Calculations on tetragonal VTiHf2N (space group No. 123) with DFT (PBEsol) yield a min. optical phonon freq. at Γ (imag. as negative) of 118.4 cm^-1.
With DFT (r2SCAN), we obtain for rhombohedral YFrSe2 (space group No. 166) (-1.6% strain applied along the [11-20] axis) a strain energy Es of 1.536 meV atom⁻¹ and a stress along the uniaxial loading direction (positive for tension) of -0.928 GPa.
Calculations on rhombohedral PbSnNi2O6 (space group No. 146) with DFT (PBEsol) yield a formation energy from the elements of -1.00 eV per atom.
Calculations on orthorhombic Hg3Sc6CdMg2 (space group No. 65) with DFT (PBEsol) yield a formation energy from the elements of -0.35 eV per atom.
Calculations on hexagonal TiZrGe (space group No. 189) with DFT (PBEsol) (remark: without LO-TO splitting) yield a maximum zone-center phonon frequency (no LO-TO splitting) of 309 cm^-1.
Calculations on chalcopyrite SnMgP2 with SevenNet-l3i5 (machine-learned potential) yield an average volume per atom of 25.5 Å³ per atom.
With DFT (LDA), we obtain for tetragonal Rb2PoBr6 (space group No. 87) a hole effective mass (harmonic mean over directions) of 0.972 m₀.
Calculations on tetragonal RhFe2Mn (space group No. 139) with DFT (PBEsol) (remark: doubtful) yield a net magnetic moment μ of 0.50 μB/atom.
With B3PW91, we obtain for beta-hafnium molybdate (space group No. 15) ((001) plane strained biaxially by +2%) a calculated minimum direct band gap of 4.704 eV.
With HISS+SOC, we obtain for cubic SnAgSb (space group No. 216) (+2.25% strain applied along the [001] axis) a strain energy Es of 1.976 meV atom⁻¹ and a stress along the uniaxial loading direction (positive for tension) of 1.046 GPa.
Calculations on orthorhombic AlNi2Pt2Co4Si3 (space group No. 42) with DFT (r2SCAN) yield an average volume per atom of 13.1 Å³ per atom.
With DFT (PBEsol), we obtain for orthorhombic Cu5W (space group No. 65) (remark: without LO-TO splitting) a maximum zone-center phonon frequency (no LO-TO splitting) of 238 cm^-1.
With DFT (PBEsol), we obtain for orthorhombic W2Nb2CN3 (space group No. 25) a Debye temperature (elastic) of 643.9 K.
Calculations on monoclinic FeMn2CrTa2 (space group No. 12) with BLYP yield a net magnetic moment μ of 0.53 μB/atom.
Calculations on rhombohedral IrMo3Zr2 (space group No. 166) with PET-MAD-S 1.6 (machine-learned potential) (remark: without LO-TO splitting) yield a maximum zone-center phonon frequency (no LO-TO splitting) of 296 cm^-1.
Calculations on orthorhombic MoBiN3 (space group No. 26) with DFT (PBEsol) yield an average volume per atom of 13.9 Å³ per atom.